First-principles data

| Compound | Space group | Case | Method | Density of states N(E) averaged over approximately E_F ± 0.2 eV [states/eV per atom] |
|---|---|---|---|---|
| TaW2MoN4 | P-6m2, #187 | (11-20) surface, slab thickness = 7.1 Å | DFT-PBEsol | 0.597 |
| Pd2NiSn4 | R-3m, #166 | (11-20) surface, slab thickness = 10.5 Å | DFT-r2SCAN | 0.496 |